First-principles data

compound & system & method & min. Ge bond length (most stable DW site) [Å] & Q$_{B}$(Ge), lowest-energy site at the wall [e] & distance from Ge to its nearest bonded neighbor in the preferred domain [Å] & Bader charge on Ge in the energetically favoured domain [e] \\
\hline
Ge substituting for Al at the 180° domain wall on (11$\bar{2}$0) in wurtzite AlN & wall: armchair IDB, defect charge: +1, wall area per defect: 107 Å² & r2SCAN+rVV10 & 1.87 & 2.08 & 1.87 & 2.08 \\